First-principles data

[PBEsol on rescaled r²SCAN geometries] NiSi (Pnma, #62), suspended (001)-oriented film, 0.84 nm in thickness,, 12-atomic-layer slab, Si-terminated on both sides, unrelaxed spacing of 0.59 Å to the subsurface Ni layer, ordered Cl adlayer of 5.9 atoms/nm² on the top surface: density of states at the Fermi energy per conductor atom = 0.416 states/(eV atom)
[r²SCAN+rVV10] coherent epitaxial Ta film on Zr(0001) (remark: this method missed its lab check on wetting; the slab's magnetism may be an artefact): energy per atom to add ML 1, referenced to strain-free bulk metal (negative if wetting) = 1.16 eV, formation energy per atom of monolayer 2 relative to the unstrained bulk metal = 0.15 eV, formation energy per atom of monolayer 3 relative to the unstrained bulk metal = 0.38 eV, change in surface energy on adding the first monolayer, relative to the bulk metal = 2.05 J m-2, per-atom atomization energy of the first adsorbed monolayer, to free atoms and the bare substrate = 7.14 eV, energy per atom to bury the first monolayer beneath the top substrate layer = -0.57 eV
[CCSD(T)//ωB97X-D3(BJ)] the gas-phase ion-pair formation e⁻ + SnH(OH)3 → SnH(OH)2⁺ + OH⁻ + e⁻ (remark: not checked against measurements): thermochemical reaction threshold ΔE(0 K) = 9.86 eV
[ωB97M-V//ωB97X-D3(BJ)] gas-phase dissociation SiMe3(OH)⁺ → SiMe2(OH)⁺ + CH3 (remark: not checked against measurements): dissociation energy at 0 K = 0.71 eV
[rev-vdW-DF2] AlHCl_ads → AlCl_ads + H_ads on aluminum-terminated Al3Ti(110) (remark: this method puts whole depositions too far uphill): reaction energy at infinite separation of the adsorbed species = 0.05 eV
[transition-state theory on RPBE with r²SCAN+rVV10's prefactor] Ru monomer on W(110) with a quarter of the first-layer atoms replaced by Pb (remark: not checked against measurements; the adatom is metastable, as it's lower once it enters or rearranges the surface; the added element's arrangement is assumed; the prefactor is assumed, and may be tenfold off): per-path rate constant for adatom exchange with a surface atom at 25 °C = 2.9e-07 s⁻¹, per-path rate constant for adatom exchange with a surface atom at 100 °C = 0.0016 s⁻¹, per-path rate constant for adatom exchange with a surface atom at 250 °C = 32 s⁻¹, per-path rate constant for adatom exchange with a surface atom at 400 °C = 7500 s⁻¹
[ωB97M-V/SMD//B3LYP-D4 with 12 explicit outer waters and a learned potential's vibrations] aqueous conversion of [Ni(C3H5NO2S)(H2O)3] (octahedral, triplet, ligand bound by 1 amine N, 1 carboxyl O and 1 thiol S) to [Ni(C3H5NO2S)(H2O)4] (octahedral, triplet, ligand bound by 1 amine N and 1 thiol S), balanced by liquid water; ligand, in any protonation state: L-cysteinate (remark: not checked against measurements; unsure by about 10 kJ/mol): standard Gibbs energy change at 25 °C = 13.0 kJ/mol
[optB88-vdW//r²SCAN+rVV10] pristine Mo(110), reaction [C4H9S]* + GaCl3 → Cl* + [C4H9S]GaCl2* at a full inhibitor layer of butanethiol (bound by BuSH → C4H9S* + ½ H2; 5.9 per nm²), 1.54 nm² supercell (remark: not checked against measurements): E(adsorbed products) − E(separated reactants) = -0.78 eV, reaction energy to the fully separated products, referenced to the separated reactants = 1.23 eV
[HISS] interstitial H in amorphous Ga-Zn oxide (Ga:Zn = 1:1) (remark: a learned potential made the glass; leaves out levels buried in the valence band): σ_sites of the occupied KS H level, charge -1 = 0.28 eV
[ωB97X-D3(BJ)] gaseous Si(SiCl3)Cl2⁻, singlet, anion of: dichloro(trichlorosilyl)silicon: interatomic distance d(Si-Si) = 2.365 Å, central atom–ligand distance d(Si–Cl) = 2.179 Å, Cl-Si-Cl angle (at the central atom) = 99 degrees, Cl-Si-Si angle (at the central atom) = 91 degrees
[r²SCAN+rVV10//rev-vdW-DF2] Rh(cyclo-C(CH2)CHCHCHCH)* → Rh* + cyclo-C(CH2)CHCHCHCH* on Rh(111) (remark: the same calculation in rev-vdW-DF2 missed its lab check; the saddle has no imaginary mode on a rigid slab; the slab's lower magnetic state isn't used): energy barrier for the surface reaction from the adsorbed initial state = 0.41 eV
[r²SCAN on r²SCAN+rVV10 geometries] In in place of Ga at the 180° domain wall on (21-30) in wurtzite GaN, an IDB* with a kink every 2½ cells, whose step moves those kinks, charge 0, one defect per 87 Å² of wall (remark: not checked against measurements): barrier to the wall stepping through the defect in the more favourable direction = 1.075 eV, ΔE‡ of the domain-wall step through the defect, harder direction = 1.081 eV, overall activation energy for the domain wall to cross the defect, easier direction = 1.286 eV, overall migration barrier of the domain wall past the defect in the harder direction = 1.295 eV, domain-wall motion barrier without the defect, for the same wall area = 1.135 eV